| compound | symmetry | functional | result |
|---|---|---|---|
| CoNiP₄ | No. 10 | r²SCAN | density 4.99 g/cm³; energy above competing phases 33 meV/atom; cohesive energy 4.28 eV/atom; states at Fermi level 0.18 per eV per atom |
| (011̄2) Sc₂TiN₃ surface | No. 164 | r²SCAN | work function 2.5 eV |